| Compound | Symmetry | Theory | Result |
|---|---|---|---|
| Zr-Rh-Au compound Zr4Rh3Au | Imm2 | DFT-r2SCAN | elastic constant C11 168 GPa; elastic constant C12 151 GPa; elastic constant C13 121 GPa; elastic constant C22 219 GPa; elastic constant C23 153 GPa; elastic constant C33 229 GPa |
| orthorhombic thallium iodide | - | r2SCAN+rVV10 | elastic constant C11 28.8 GPa; elastic constant C12 8.0 GPa; elastic constant C13 21.1 GPa; elastic constant C22 37.5 GPa; elastic constant C23 9.5 GPa; elastic constant C33 26.6 GPa |
| Zr6ZnO (zirconium zinc oxide) | P-1 | DFT-r2SCAN | elastic constant C45 -1.0 GPa; elastic constant C46 6.6 GPa; elastic constant C56 -13.4 GPa |
| SrCuF6 | P-1 | DFT-r2SCAN | elastic constant C44 36.0 GPa; elastic constant C55 28.5 GPa; elastic constant C66 26.8 GPa; elastic constant C14 13.0 GPa; elastic constant C15 -1.1 GPa; elastic constant C16 0.1 GPa |
| C7H7IO2 | P21 | r2SCAN+rVV10 | elastic constant C44 10.1 GPa; elastic constant C55 6.9 GPa; elastic constant C66 7.4 GPa; elastic constant C15 -0.6 GPa; elastic constant C25 3.3 GPa; elastic constant C35 -3.1 GPa |
| Ti-V-Mo compound TiV5Mo6 | Immm | DFT-r2SCAN | elastic constant C11 284 GPa; elastic constant C12 161 GPa; elastic constant C13 229 GPa; elastic constant C22 352 GPa; elastic constant C23 161 GPa; elastic constant C33 285 GPa |
| V-W-Al compound V2W3Al | C2/m | DFT-r2SCAN | elastic constant C46 -5.3 GPa |
| Y-In-Sn compound Y2InSn | Amm2 | DFT-r2SCAN | elastic constant C44 32.3 GPa; elastic constant C55 26.0 GPa; elastic constant C66 69.9 GPa |